Simulation summary

When amorphous Ti72C18N10 (a-Ti72C18N10) (melt-quenched) is calculated with DFT-PBEsol (remark: a learned potential made the glass), the typical distance from N to the nearest atom of the same element is 3.26 Å, the typical nearest-neighbor distance dNN from N sites to C atoms is 3.02 Å, the typical nearest-neighbor distance dNN from N sites to Ti atoms is 2.01 Å, the typical distance from C to the nearest atom of the same element is 3.08 Å, the typical nearest-neighbor distance dNN from C sites to Ti atoms is 2.06 Å and the typical distance from Ti to the nearest atom of the same element is 2.67 Å.